{"formula": "RuRhP", "sg": "#216", "xc": "PBEsol", "bulk modulus [GPa]": 258}
{"formula": "CrVZrN3", "sg": "P3m1", "xc": "PET-OMat-S (machine-learned potential)", "lowest optical phonon at the zone centre (negative if imaginary) [cm⁻¹]": 111.6}
{"formula": "chalcopyrite silver thioaluminate", "case": "shear strain of +4.5% between the [110] and [001] directions", "xc": "PBEsol+D3(BJ)", "electron effective mass [m_e]": 0.22}
{"formula": "Ba₂AgLiTe₂F₂", "sg": "#115", "case": "shear strain of +4.5% between the [001] and [100] directions", "xc": "PBEsol", "median energy of the optical transitions [eV]": 4.784, "energy relative to the unstrained cell [meV/atom]": 4.437, "shear stress [GPa]": 1.330}